Calculated properties

## GdOI [Fddd]
PBE+U results
a: 8.066 angstrom
cell length b: 11.49 angstrom
length of lattice vector c: 12.28 angstrom